{"formula": "Mg2ZnAs2", "sg": "Ibam", "case": "-1.5% [001] uniaxial strain", "xc": "r²SCAN", "longest distance from As to its first shell of neighbours [Å]": 3.006, "mean transverse strain [%]": 0.624}
{"formula": "BaSbAs2", "sg": "C2/m", "case": "at 2 GPa", "xc": "r²SCAN", "longest distance from As to its first shell of neighbours [Å]": 2.636, "change in volume [%]": -4.899}
{"formula": "WAs2", "sg": "C2/m", "case": "(100) plane strained biaxially by -1.2%", "xc": "r²SCAN", "longest distance from As to its first shell of neighbours [Å]": 2.964, "strain normal to the (100) plane [%]": 0.903}
{"formula": "In3GaAl4SbAs7", "sg": "Pm", "case": "(100) plane strained biaxially by +1.2%", "xc": "HSE06", "longest distance from As to its first shell of neighbours [Å]": 2.654, "strain normal to the (100) plane [%]": -0.919}
{"formula": "anorpiment (As2S3)", "case": "at p = 0.5 GPa", "xc": "r²SCAN+D3(BJ)", "longest distance from As to its first shell of neighbours [Å]": 2.280, "change in volume [%]": -2.706}
{"formula": "C8H18As2O4", "sg": "C2/m", "case": "at p = 1 GPa", "xc": "HSE06+D3", "longest distance from As to its first shell of neighbours [Å]": 1.511, "change in volume [%]": -7.853}
{"formula": "MoAs2", "sg": "Cmc21", "case": "(001) plane strained biaxially by +2%", "xc": "r²SCAN", "longest distance from As to its first shell of neighbours [Å]": 2.661, "strain normal to the (001) plane [%]": -1.372}
{"formula": "Li4Sr4As3P", "sg": "Pm", "case": "at p = 2 GPa", "xc": "HSE06", "longest distance from As to its first shell of neighbours [Å]": 3.205, "change in volume [%]": -4.356}
{"formula": "Ga4AlAs2Sb3", "sg": "Imm2", "case": "(100) plane strained biaxially by -1%", "xc": "HSE06", "longest distance from As to its first shell of neighbours [Å]": 2.508, "strain normal to the (100) plane [%]": 0.541}
{"formula": "KLaAs", "sg": "Imm2", "case": "at 2 GPa", "xc": "r²SCAN", "longest distance from As to its first shell of neighbours [Å]": 3.418, "change in volume [%]": -5.219}
{"formula": "Al5As3Se3", "sg": "Pmm2", "case": "at p = 2 GPa", "xc": "HSE06", "longest distance from As to its first shell of neighbours [Å]": 2.441, "change in volume [%]": -3.570}
{"formula": "In3GaAs4", "sg": "Amm2", "case": "+1.5% biaxial strain in the (001) plane", "xc": "GGA-PBEsol", "longest distance from As to its first shell of neighbours [Å]": 2.704, "strain normal to the (001) plane [%]": -1.435}
{"formula": "La3Y3P2As4", "sg": "C2", "case": "+1.5% [010] uniaxial strain", "xc": "r²SCAN", "longest distance from As to its first shell of neighbours [Å]": 3.074, "mean transverse strain [%]": -0.380}
{"formula": "In3Ga2As5", "sg": "C2", "case": "(100) plane strained biaxially by +1.2%", "xc": "r²SCAN", "longest distance from As to its first shell of neighbours [Å]": 2.659, "strain normal to the (100) plane [%]": -1.075}
{"formula": "Sr3Ga2As4", "sg": "C2/m", "case": "-0.5% [010] uniaxial strain", "xc": "r²SCAN", "longest distance from As to its first shell of neighbours [Å]": 2.632, "mean transverse strain [%]": -0.006}
{"formula": "InAuAs2", "sg": "C2/m", "case": "-0.8% biaxial strain in the (001) plane", "xc": "r²SCAN", "longest distance from As to its first shell of neighbours [Å]": 2.527, "strain normal to the (001) plane [%]": 0.906}
{"formula": "AsSb5", "sg": "Cm", "case": "-2.4% biaxial strain in the (001) plane", "xc": "r²SCAN+D3(BJ)", "longest distance from As to its first shell of neighbours [Å]": 2.691, "strain normal to the (001) plane [%]": 3.183}
{"formula": "WMoP2As2", "sg": "Cm", "case": "(010) plane strained biaxially by +1.5%", "xc": "r²SCAN", "longest distance from As to its first shell of neighbours [Å]": 2.669, "strain normal to the (010) plane [%]": -0.913}
{"formula": "Fe3As2O8", "sg": "P-1", "case": "(001) plane strained biaxially by +1%", "xc": "HSE06", "longest distance from As to its first shell of neighbours [Å]": 1.705, "strain normal to the (001) plane [%]": -0.834}
{"formula": "La4As2SbBi", "sg": "P2/m", "case": "-2.4% [100] uniaxial strain", "xc": "r²SCAN", "longest distance from As to its first shell of neighbours [Å]": 3.138, "mean transverse strain [%]": 0.713}
{"formula": "NaScAs2O7", "sg": "C2", "case": "+1% biaxial strain in the (001) plane", "xc": "HSE06", "longest distance from As to its first shell of neighbours [Å]": 1.760, "strain normal to the (001) plane [%]": -0.964}
{"formula": "TaNbAs2", "sg": "Imm2", "case": "-1.2% biaxial strain in the (001) plane", "xc": "r²SCAN", "longest distance from As to its first shell of neighbours [Å]": 2.613, "strain normal to the (001) plane [%]": 1.259}
{"formula": "In5GaAs2Sb4", "sg": "Cm", "case": "+0.5% biaxial strain in the (010) plane", "xc": "r²SCAN", "longest distance from As to its first shell of neighbours [Å]": 2.711, "strain normal to the (010) plane [%]": -0.322}
{"formula": "MnP-type RhAs", "case": "+1.6% [001] uniaxial strain", "xc": "r²SCAN", "longest distance from As to its first shell of neighbours [Å]": 2.664, "mean transverse strain [%]": -0.516}